Formula & Symmetry & Case & Functional & Calculated electronic band gap [eV] \\
\hline
tetragonal CuIr6Fe & #123 & on the lattice of FePt6Cu & DFT-r2SCAN & 0.00 \\
hexagonal BiInAgNi3 & #187 & - & HISS+SOC & 0.00 \\